crystal	system	method	remark	Cu 2p3/2 binding energy (referenced to the Fermi level, calibrated to one measured line) [eV]	binding energy offset of the copper 2p3/2 photoemission peak from the substrate's own peak [eV]	Cu 2p3/2 XPS shift due to initial-state effects, measured from the substrate's own peak [eV]	final-state contribution to the Cu 2p3/2 core-level shift relative to the substrate peak [eV]
pristine Cu(111)	surface Cu atom (bonded to H and 9 Cu, and to Si of the adsorbate; 0.1 Å above the adsorbate-free surface's top heavy atom) beside intact adsorbed SiH3, adsorbed at a surface density of 1.14 × 10¹⁴ per cm²	r2SCAN ΔSCF on r2SCAN+rVV10 geometries	its lab check passed, but had no case like this	932.98	0.18	0.26	-0.08